First-principles data

formula & space group & case & theory & result & lab value \\
\hline
Mg2Pd5Al & No. 55 & (100)-oriented surface, 5.4-Å-thick slab & DFT (PBEsol) & N(E) within ~0.2 eV of EF 0.392 states/eV per atom & - \\
Hf3AlN & No. 63 & - & DFT (PBEsol) & N(E) within ~0.4 eV of EF 0.507 states/eV per atom & - \\
Rb2KCu3As2 & R-3m & neutral Cu-on-As antisite, 32-atom cell & DD-RSH-CAM & calculated largest gap near EF 1.377 eV; calculated energy gap between occupied and unoccupied states 1.377 eV & - \\
SnGeSi2O8 & No. 3 & vanadium substitutional on tin, 1 in every 4 substituted & r²SCAN+rVV10 & cell spin magnetic moment 1 Bohr magnetons; maximum site-projected spin moment 0.801 Bohr magnetons & - \\
Mg2Zn4In3GaO12 & No. 6 & - & DFT (LDA) & conduction-band effective mass 0.19 m_e & - \\
FeCo2Pd2Pt & No. 8 & - & SevenNet-l3i5 (machine-learned potential) & formation enthalpy 0.05 eV per atom & - \\
β-osmium tetraphosphide & No. 2 & (001)-oriented surface, 18.7-Å-thick slab & optB88-vdW & calculated lowest direct band-gap energy E_dir 0.529 eV & bulk OsP4 (h, triclinic, P-1): band gap = 0.6 eV (powder, 450 to 500 K, thermal gap, twice the resistivity activation energy, resistivity vs temperature) \\
Zr3NbC2N2 & No. 166 & tantalum substitutional on niobium, 1 in every 4 substituted & DFT (r2SCAN) & substitution energy -0.16 eV & - \\
elemental iron & - & (0001) thin film, approximately 8 Å thick & AM05 & calculated electronic band gap 0.00 eV & - \\
CaZnAl & - & (100) thin film, thickness ≈ 9 Å, indices referred to the ordered cell, Ga substituted for the outermost Al & hybrid DFT (HSE06) & calculated electronic band gap 0.00 eV & - \\
Ti4MoC4 & No. 87 & (001)-oriented surface, 6.5-Å-thick slab & r²SCAN+SOC & surface energy γ 1.81 J m⁻² & - \\
Ca2Zn4InGa3 & No. 21 & lithium substitutional on zinc (site 1 of 3), 1 in every 12 substituted & DFT (r2SCAN) & cell parameter a 5.970 Å; lattice parameter b 5.995 Å; c 11.05 Å; average of the 4 shortest interatomic distances from the doping site 2.577 Å; per-atom volume change ΔV/V0 0.589 % & - \\